Computed values

Compound; Symmetry; Case; Functional; Result
Ru2Nb2C3; #12; lattice parameters set to Cr2Nb2C3 values; DFT-PBEsol; density of states within about 0.2 eV of the Fermi energy 0.510 states/eV per atom
CrCo2; #63; under biaxial strain of +2% in the (001) plane; r2SCAN+rVV10; "density of states within about 0.2 eV of the Fermi energy 1.069 states/eV per atom; E(ε) − E(0) 14.71 meV atom⁻¹; average in-plane stress (σxx + σyy)/2 (tensile > 0) 11.02 GPa"
TaMoRh8; #65; under biaxial strain of +1% in the (001) plane; DFT-r2SCAN; "density of states within about 0.2 eV of the Fermi energy 1.050 states/eV per atom; E(ε) − E(0) 3.134 meV atom⁻¹; average in-plane stress (σxx + σyy)/2 (tensile > 0) 3.411 GPa"
Mn2Ni4SiGe; #123; -; DFT-PBEsol; "density of states within about 0.2 eV of the Fermi energy 0.744 states/eV per atom; spin polarization near EF -32.31 %; Hill shear modulus 36.61 GPa; polycrystalline Young's modulus (Hill) 103.2 GPa; elastic tensor component C11 259.9 GPa; elastic tensor component C12 118.1 GPa"